Q: What does r2SCAN, averaged at 300 K, over all directions give for Zn₂MgNF₃ in P4/mmm?
A: The average hole effective mass is 0.85 m0.

Q: What does r2SCAN+rVV10, without spin-orbit coupling, averaged at 300 K give for PbSrSe₂ in R3̄m?
A: The average hole effective mass is 0.43 m0.